Computed values

| Formula | Case | Functional | Remark | Binding energy (positive if bound) relative to 2 separate atoms of interstitial H 7.3 Å into the bixbyite In2O3 (Fermi level at the CBM of bixbyite In2O3) [eV] |
|---|---|---|---|---|
| an O vacancy with added 2 H near the interface of amorphous Al2O3 on bixbyite In2O3(001) | 7.3 Å into the bixbyite In2O3 from interface 1 | DFT-HSE06 | one site in one model; not checked against measurements | -0.02 |